Simulation summary

Cmcm ZrSi2(010) on Fd-3m MgRh2O4(100) | r2SCAN+rVV10 with HSE06 band edges (remark: this method failed a lab check: a barrier's change between two metals on one substrate) | electron Schottky barrier: 1.70 eV | hole Schottky barrier: 1.42 eV
Im-3m W(110) on I4/mmm OsAl2(101), fit 3 | r2SCAN+rVV10 with HSE06 band edges (remark: this method failed a lab check: a barrier's change between two metals on one substrate) | electron Schottky barrier: 0.689 eV | hole Schottky barrier: 0.346 eV
PdSe2 monolayer in contact with Ag(111) | r2SCAN+rVV10 with HSE06 band edges (remark: this method failed a lab check: a barrier's change between two contacts, against spectra) | electron Schottky barrier: 0.755 eV | hole Schottky barrier: 1.49 eV
film of trigonal Sb2Te(0001) on tetragonal WO3(001) | r2SCAN+rVV10 with HSE06 band edges (remark: this method failed a lab check: a barrier's change between two metals on one substrate) | electron Schottky barrier: -0.192 eV | hole Schottky barrier: 1.86 eV
film of tetragonal MoO2(001) on tetragonal ZnAl2Se4(100) | r2SCAN+rVV10 with HSE06 band edges (remark: this method failed a lab check: a barrier's change between two metals on one substrate) | electron Schottky barrier: 0.260 eV | hole Schottky barrier: 2.97 eV
Zr on Ge(111) | r2SCAN with HSE06 band edges | electron Schottky barrier: 0.486 eV | hole Schottky barrier: 0.166 eV
film of rhombohedral PdCoO2(01-12) on hexagonal AlN(0001)A, coincidence cell 2 | r2SCAN+rVV10 with HSE06 band edges (remark: this method failed a lab check: a barrier's change between two metals on one substrate) | electron Schottky barrier: 3.49 eV | hole Schottky barrier: 2.16 eV
WS2 monolayer in contact with Nb(110) | r2SCAN+rVV10 with HSE06 band edges (remark: this method failed a lab check: a barrier's change between two contacts, against spectra) | electron Schottky barrier: 0.803 eV | hole Schottky barrier: 1.26 eV
Pm-3m MgAu(110) on C2/c Y2SiO5(20-1) | r2SCAN+rVV10 with HSE06 band edges (remark: this method failed a lab check: a barrier's change between two metals on one substrate) | electron Schottky barrier: 2.26 eV | hole Schottky barrier: 4.30 eV
Cr on Ge(111) | r2SCAN with HSE06 band edges | electron Schottky barrier: 0.558 eV | hole Schottky barrier: 0.0951 eV
ErAs on AlAs(110) | r2SCAN with HSE06 band edges (remark: this method failed a lab check: a barrier's change between two contacts on one III–V crystal; this method failed a lab check: a barrier's change between two nitrides or other such compounds on Si or Ge; 4f levels left out) | electron Schottky barrier: 1.09 eV | hole Schottky barrier: 0.904 eV
C49-TiSi2 on GaP(100) | r2SCAN with HSE06 band edges (remark: this method failed a lab check: a barrier's change between two contacts on one III–V crystal; this method failed a lab check: a barrier's change between two nitrides or other such compounds on Si or Ge) | electron Schottky barrier: 1.27 eV | hole Schottky barrier: 0.965 eV
Pnma Ni3B(010) on F-43m AlP(110) | r2SCAN+rVV10 with HSE06 band edges (remark: this method failed a lab check: a barrier's change between two metals on one substrate) | electron Schottky barrier: 0.841 eV | hole Schottky barrier: 1.42 eV
film of tetragonal Pt2Si(101) on orthorhombic GeF2(101) | r2SCAN+rVV10 with HSE06 band edges (remark: this method failed a lab check: a barrier's change between two metals on one substrate) | electron Schottky barrier: 1.48 eV | hole Schottky barrier: 3.66 eV
Cmcm NiB(111) on P4/nmm AgLaOS(103) | r2SCAN+rVV10 with HSE06 band edges (remark: this method failed a lab check: a barrier's change between two metals on one substrate) | electron Schottky barrier: 0.902 eV | hole Schottky barrier: 1.49 eV
film of cubic Pt(100) on monoclinic HfO2(10-1) | r2SCAN+rVV10 with HSE06 band edges (remark: this method failed a lab check: a barrier's change between two metals on one substrate) | electron Schottky barrier: 3.04 eV | hole Schottky barrier: 2.62 eV [lab value: Pt on HfO2: Schottky barrier for electrons = 3.3 eV (film, from band gap minus valence band offset, XPS), Schottky barrier for holes = 2.8 eV (film, valence band top relative to Pt Fermi level, XPS)]
film of monoclinic TaSe3(001) on trigonal HfSe2(0001) | r2SCAN+rVV10 with HSE06 band edges (remark: this method failed a lab check: a barrier's change between two metals on one substrate) | electron Schottky barrier: 0.686 eV | hole Schottky barrier: 0.313 eV
film of orthorhombic MoGe2(101) on cubic CdS(110) | r2SCAN+rVV10 with HSE06 band edges (remark: this method failed a lab check: a barrier's change between two metals on one substrate) | electron Schottky barrier: 0.261 eV | hole Schottky barrier: 1.85 eV
film of cubic ScSe(100) on cubic TiPtSn(100) | r2SCAN+rVV10 with HSE06 band edges (remark: this method failed a lab check: a barrier's change between two metals on one substrate) | electron Schottky barrier: 0.684 eV | hole Schottky barrier: 0.522 eV
film of cubic Ta(110) on orthorhombic Sb2Se3(100) | r2SCAN+rVV10 with HSE06 band edges (remark: this method failed a lab check: a barrier's change between two metals on one substrate) | electron Schottky barrier: 0.652 eV | hole Schottky barrier: 0.689 eV
film of cubic TiRu(100) on orthorhombic Ba2PdF6(100) | r2SCAN+rVV10 with HSE06 band edges (remark: this method failed a lab check: a barrier's change between two metals on one substrate) | electron Schottky barrier: 1.30 eV | hole Schottky barrier: 2.73 eV
Eu on Cd2SeTe(001) | r2SCAN with HSE06 band edges (remark: this method failed a lab check: a barrier's change between two contacts on one III–V crystal; this method failed a lab check: a barrier's change between two nitrides or other such compounds on Si or Ge) | electron Schottky barrier: -0.530 eV | hole Schottky barrier: 1.63 eV
TaSi2 on AlGaAs2(110) | r2SCAN with HSE06 band edges (remark: this method failed a lab check: a barrier's change between two contacts on one III–V crystal; this method failed a lab check: a barrier's change between two nitrides or other such compounds on Si or Ge) | electron Schottky barrier: 0.922 eV | hole Schottky barrier: 0.817 eV
Pm-3m ScPt3(111) on Fm-3m Xe(111) | r2SCAN+rVV10 with HSE06 band edges (remark: this method failed a lab check: a barrier's change between two metals on one substrate) | electron Schottky barrier: 2.95 eV | hole Schottky barrier: 4.02 eV